Computed values

crystal	space group	case	functional	remark	highest-frequency Γ mode without LO–TO splitting [1/cm]
hcp Ru	-	-	PBEsol	without LO-TO splitting	264
ScZn3InO6	R3m	at 2 GPa	PBEsol	without LO-TO splitting	679